* beta-Ga2O3 [C2/m], Zr on Ga's site next to interstitial O, charge 0, spin 1/2, on the Ga site with 6 O at a mean 2.00 Å, about C1 symmetry, nucleus: Ga with 6 O at 1.86 to 2.18 Å, 3.35 Å from the atom with the most spin: DD-PBE0 on HSE06 geometries (remark: this charge is never the stable one) quadrupole coupling eQVzz/h of ⁶⁹Ga -25.4 MHz, net spin on the atom (in its Voronoi cell) -0.002 electrons
* wurtzite gallium mononitride, ruthenium at the gallium position (Ru_Ga), charge 0, spin 1/2, about Cs symmetry, nucleus: Ga with 4 N at 1.93 to 1.96 Å, 6.39 Å from the atom with the most spin, mean of 2 alike: r²SCAN on HSE06 geometries quadrupole coupling eQVzz/h of ⁶⁹Ga 3.75 MHz, net spin on the atom (in its Voronoi cell) 0.002 electrons